Calculated properties

GaAlAs₂(11-20) (space group R3m), 10.0 Å film by r²SCAN -> electron affinity (EA) 4.29 eV
NiMoP₂(10-10) (space group P6₃/mmc), 14.5 Å film by r²SCAN -> work function Φ 4.96 eV
NbTaTi2Si4 (space group Pmmm) by optB88-vdW -> electronic DOS in a window of about ±0.4 eV centered on the Fermi energy 0.509 states/eV per atom
WMoS₄ (space group Cmmm) by GGA-PBEsol -> electronic DOS in a window of about ±0.4 eV centered on the Fermi energy 0.560 states/eV per atom
Cd₂Zn₂S₃Se (space group P3m1), substitutional Li impurity at the Cd site (next to 1 S and 3 Se), 1 in 8 by PBE+D3 (remark: doubtful: the moment doesn't fit the electron count, so bands are partly filled on this k-mesh) -> cell spin magnetic moment 0.556 μB, maximum local spin moment 0.125 μB
TiO₂(010) (space group Pnma), 5.6 Å film by GGA-PBEsol -> calculated smallest direct gap 3.532 eV [lab value: bulk TiO2 (anatase, I41/amd): smallest direct gap 3.5 eV]
Al2TeSe, sheet by GGA-PBEsol (remark: doubtful) -> electron affinity (EA) 3.75 eV
Zr2VSe6, sheet by GGA-PBEsol -> work function Φ 5.54 eV
AlH₃(010) (space group Pnnm), 3.7 Å film by PBEsol+D3(BJ) -> E_vac − E_VBM 5.94 eV
rock salt ZrN (space group Fm-3m), substitutional S impurity at the N site, 1 in 16 by revTPSS (remark: doubtful: it includes the strain energy of another functional's geometry) -> substitution energy 2.22 eV
GeSiO4 (space group C2221), (110) surface, 5.1 Å film by GGA-PBE -> E_surf 0.54 J/m²
HfZrTiNi₃Sn₃ (space group Cm) by r2SCAN+rVV10 -> calculated band-gap energy 0.50 eV